Computed values

formula & symmetry & case & functional & remark & substitution energy [eV] \\
\hline
trigonal In$_3$Ga$_3$P$_4$As$_2$ & P3m1 & $\mathrm{S_{As}}$ (next to 4 In), substitution level 1/6 & DFT (PBE) & - & -0.23 \\
trigonal In$_5$GaN$_4$As$_2$ & P31m & $\mathrm{Se_{As}}$, substitution level 1/6 & MACE-MPA-0+D3(BJ) (machine-learned potential) & - & -0.43 \\
trigonal TiMoSeTe$_3$ & P3m1 & $\mathrm{Nb_{Mo}}$, substitution level 1/4 & PET-OMat-S (machine-learned potential) & doubtful: it includes the strain energy of another functional's geometry & -0.49 \\
monoclinic GaAl$_4$Sb$_5$ & Cm & $\mathrm{S_{Sb}}$ (next to 4 Al), substitution level 1/15 & DFT (PBEsol) & - & -0.23 \\
tetragonal Bi$_2$O$_2$S & I4/mmm & $\mathrm{P_{O}}$, substitution level 1/10 & DFT (LDA) & doubtful: it includes the strain energy of another functional's geometry & 6.12 \\
trigonal NbWS$_3$Se & P3m1 & $\mathrm{Sb_{W}}$, substitution level 1/4 & PBE+D3(BJ) & - & 4.29 \\
LiCaSn & P-6m2 & Cd substituting for Li (3-fold site), 1 in 12 & rev-vdW-DF2 & doubtful: it includes the strain energy of another functional's geometry & -0.12 \\
rhombohedral Zr$_2$IrAuSn$_2$ & R3m & $\mathrm{Fe_{Ir}}$, substitution level 1/4 & DFT (PBE) & doubtful: it includes the strain energy of another functional's geometry & 1.83 \\
trigonal Ti$_2$P & P31m & $\mathrm{Sb_{P}}$ (site 2 of 2), substitution level 1/9 & DFT (PBEsol) & - & 2.13 \\
rhombohedral CdSnO$_3$ & R32 & $\mathrm{Bi_{Sn}}$, substitution level 1/6 & DFT (PBEsol) & - & 2.14 \\
willemite-II Si$_3$N$_4$ & I$\bar{4}$3d & $\mathrm{Ge_{Si}}$, substitution level 1/12 & LAK & - & 2.37 \\
PdTe2 & P-3m1 & Br substituting for Te, under +0.8% of biaxial strain in the (0001) plane, 1 in 18 & PET-OMat-S (machine-learned potential) & - & -0.08 \\
Pb3ZrTi2O9 & P4mm & Ga substituting for Pb (site 2 of 3), 1 in 6 & DFT (LDA) & doubtful: it includes the strain energy of another functional's geometry & 1.07 \\
InAlPAs & Pmm2 & Hg substituting for Al, 1 in 8 & DFT (LDA) & doubtful: it includes the strain energy of another functional's geometry & 1.89 \\
orthorhombic CsO & Immm & $\mathrm{N_{O}}$, substitution level 1/16 & SevenNet-l3i5 (machine-learned potential) & - & 2.48 \\
Sc5InN6 & C2/m & S substituting for N (next to 1 In and 5 Sc), 1 in 12 & DFT (PBEsol) & - & 1.18 \\